HSE06 hybrid DFT predicts that the O–Cl complex (Oᵢ–Cl(C)) in 4H-carborundum (P6₃mc, #186) (4H polytype, charge 0, spin 1/2, on the quasi-cubic site of C, about Cs symmetry, nucleus: Cl with 2 Si at 2.10 to 2.21 Å and 1 O at 2.29 Å, part of the defect, 2.21 Å from the atom with the most spin) (remark: the isotropic part lacks core polarization; in a test radical the isotropic part was over 25% off the all-electron value) has a ³⁵Cl isotropic hyperfine coupling constant of 78.9 MHz and an A_aniso(³⁵Cl) (A∥ = A_iso + 2A_aniso) of 0.59 MHz.